| Crystal | Symmetry | Case | Functional | E_f [eV] |
|---|---|---|---|---|
| θ-alumina | #12 | H_i^×, 60-atom cell, O-rich | r²SCAN | 3.44 |